DFT results

schiavinatoite (BNbO₄), shear strain of +1.5% between the [110] and [001] directions | PBE | mean distance to the nearest neighbour: 1.574 Å | shortest distance from B to its first shell of neighbours: 1.474 Å | longest distance from B to its first shell of neighbours: 1.481 Å
B3 aluminum monophosphide, shear strain of +3.38% between the [110] and [001] directions | LDA | mean distance to the nearest neighbour: 2.339 Å | shortest distance from P to its first shell of neighbours: 2.339 Å | longest distance from P to its first shell of neighbours: 2.368 Å
W2SSe3, sheet | PBEsol | mean distance to the nearest neighbour: 2.460 Å | height between the outermost atoms: 3.398 Å | lattice constant a: 3.239 Å | lattice constant b: 5.605 Å | mean distance from the W site to its 6 nearest neighbours: 2.493 Å
AgBiCrMoO8 [I-4], -3% biaxial strain in the (110) plane, other dimensions held | PBE | mean distance to the nearest neighbour: 1.835 Å | shortest distance from Ag to its first shell of neighbours: 2.424 Å | longest distance from Ag to its first shell of neighbours: 2.548 Å
CoCdCr₄O₈ [F-43m, no. 216], fixed CoZnCr₄O₈ cell | r²SCAN | mean distance to the nearest neighbour: 1.963 Å | mean distance from the Cd site to its 4 nearest neighbours: 2.070 Å
chromium diselenide, 2D form, uniaxial strain of +2% in the sheet plane, transverse to the shortest primitive vector | PBE | mean distance to the nearest neighbour: 2.489 Å | height between the outermost atoms: 2.959 Å | shortest distance from Se to its first shell of neighbours: 2.489 Å | longest distance from Se to its first shell of neighbours: 2.504 Å | transverse strain in the plane: -0.675 %
rubidium aluminate [Fd-3m, no. 227], biaxially strained by +1.6% in the (111) plane, cell otherwise fixed | PBEsol | mean distance to the nearest neighbour: 2.160 Å | shortest distance from Al to its first shell of neighbours: 1.756 Å | longest distance from Al to its first shell of neighbours: 1.771 Å
BiVN₂F₂ [Cmmm, no. 65], shear strain of +2.25% between the [001] and [100] directions | PBE | mean distance to the nearest neighbour: 1.999 Å | shortest distance from F to its first shell of neighbours: 2.111 Å | longest distance from F to its first shell of neighbours: 2.111 Å
RbCd4P3 [R-3m], on the lattice of KCd4P3 | PBEsol | mean distance to the nearest neighbour: 2.670 Å | mean distance from the Rb site to its 12 nearest neighbours: 3.552 Å
MgCuAl₂ [Cmcm, no. 63], shear strain of +0.75% between the [100] and [010] directions | PBE | mean distance to the nearest neighbour: 2.547 Å | shortest distance from Al to its first shell of neighbours: 2.513 Å | longest distance from Al to its first shell of neighbours: 3.137 Å
MgZnAl₄O₈ [F-43m, no. 216], -3% [001] uniaxial strain, lateral dimensions fixed | PBE | mean distance to the nearest neighbour: 1.908 Å | shortest distance from Mg to its first shell of neighbours: 1.938 Å | longest distance from Mg to its first shell of neighbours: 1.938 Å
orthorhombic iridium monosilicide, shear strain of +4.5% between the [100] and [010] directions | PBE | mean distance to the nearest neighbour: 2.406 Å | shortest distance from Ir to its first shell of neighbours: 2.406 Å | longest distance from Ir to its first shell of neighbours: 2.644 Å
KLaSn₂O₆ [P4/mmm, no. 123], shear strain of +4.5% between the [110] and [001] directions | PBEsol | mean distance to the nearest neighbour: 2.178 Å | shortest distance from Sn to its first shell of neighbours: 2.008 Å | longest distance from Sn to its first shell of neighbours: 2.072 Å
W₄SeTe₇ [P3m1, no. 156], biaxially strained by +2% in the (0001) plane, cell otherwise fixed | rev-vdW-DF2 | mean distance to the nearest neighbour: 2.721 Å | shortest distance from Te to its first shell of neighbours: 2.744 Å | longest distance from Te to its first shell of neighbours: 2.752 Å
tantalum(IV) carbide [P-62m, no. 189], fixed TaN cell | PBE | mean distance to the nearest neighbour: 2.133 Å | mean distance from the C site to its 5 nearest neighbours: 2.152 Å
Ca₂CuO₂Br₂, 2D form, +2.4% in-plane biaxial strain | PBEsol | mean distance to the nearest neighbour: 2.381 Å | height between the outermost atoms: 5.847 Å | shortest distance from Br to its first shell of neighbours: 2.923 Å | longest distance from Br to its first shell of neighbours: 3.097 Å
niobium(IV) sulfide, 2D form, +2% in-plane biaxial strain | PBEsol | mean distance to the nearest neighbour: 2.477 Å | height between the outermost atoms: 3.071 Å | shortest distance from Nb to its first shell of neighbours: 2.477 Å | longest distance from Nb to its first shell of neighbours: 2.477 Å
nickelous oxide, 2D form, uniaxially strained in-plane by +1.6%, normal to a shortest lattice vector, remaining dimensions unchanged | PBE | mean distance to the nearest neighbour: 1.933 Å | height between the outermost atoms: 0.000 Å | shortest distance from O to its first shell of neighbours: 1.933 Å | longest distance from O to its first shell of neighbours: 1.933 Å
WV2MoO10, sheet, +0.5% biaxial strain in its plane | PBE | mean distance to the nearest neighbour: 1.719 Å | height between the outermost atoms: 6.364 Å | shortest distance from W to its first shell of neighbours: 1.783 Å | longest distance from W to its first shell of neighbours: 1.783 Å
Mn₂PAs [Pmn2₁, no. 31], biaxially strained by +3% in the (001) plane, cell otherwise fixed | PBEsol | mean distance to the nearest neighbour: 2.313 Å | shortest distance from As to its first shell of neighbours: 2.371 Å | longest distance from As to its first shell of neighbours: 2.866 Å
Mg₄Cd₃O₇ [R-3m, no. 166], fixed Mg₄Zn₃O₇ cell | r²SCAN | mean distance to the nearest neighbour: 2.101 Å | mean distance from the Cd site to its 6 nearest neighbours: 2.220 Å
tungsten(IV) sulfide, 2D form, +0.5% in-plane biaxial strain | PBEsol | mean distance to the nearest neighbour: 2.403 Å | height between the outermost atoms: 3.124 Å | shortest distance from W to its first shell of neighbours: 2.403 Å | longest distance from W to its first shell of neighbours: 2.403 Å
NiW [Pmm2, no. 25], biaxially strained by -1.5% in the (001) plane, cell otherwise fixed | PBEsol | mean distance to the nearest neighbour: 2.524 Å | shortest distance from Ni to its first shell of neighbours: 2.479 Å | longest distance from Ni to its first shell of neighbours: 2.999 Å
MnI2, sheet, on the lattice of CrI2 | PBE | mean distance to the nearest neighbour: 2.855 Å | height between the outermost atoms: 3.265 Å | mean distance from the Mn site to its 4 nearest neighbours: 2.855 Å